crystal; space group; method; magnetic moment per atom [μB per atom]
AlZr3Si2Se3; Pmm2; r2SCAN meta-GGA; 0.00
Ba3Sr3ScInIr2O12; R32; r2SCAN meta-GGA; 0.00